Simulation summary

According to r²SCAN+rVV10, the band of the O-H stretch of hydrogen-bonded OH bonded to Si (the lower in wavenumber of 2 such; one mode per cell) at the reacting site after the step Hf-O-H* + ZnEt2 → Hf-O-ZnEt* + C2H6 (earlier: HfCl4 binds at O-H and loses Cl as HCl, then H2O replaces the grafted group's Cl with OH, releasing HCl (three times)) on low-cristobalite SiO2(101) (single-silanol coverage: 4.9 nm⁻²) (1.6 nm² cell) (remark: such values missed their lab check in r2SCAN+rVV10; the product may have lower forms) has a harm. freq. of 2945 cm^-1 and a harmonic band position after H → D exchange of 2159 cm^-1.